First-principles data

At the rev-vdW-DF2 level, Al(iBu)3 adsorbed on bare Cu(111) (0.67 intact molecules per nm²) shows a closest bonding distance of adsorbate Al to surface Cu of 2.79 Å.
At the rev-vdW-DF2 level, AlH2(iPr-amd) adsorbed on Al-terminated θ-CuAl2(001) (iPr-amd: N,N'-diisopropylacetamidinate) shows a shortest interfacial Al–Cu bond, adsorbate Al to surface Cu of 2.50 Å, a shortest Al_ads–Al_surf distance of 2.75 Å, a shortest interfacial C–Al bond, adsorbate C to surface Al of 2.23 Å, a shortest interfacial N–Al bond, adsorbate N to surface Al of 1.93 Å, a shortest interfacial H–Al bond, adsorbate H to surface Al of 1.81 Å and an Al–C bond length in the adsorbate of 2.53 Å.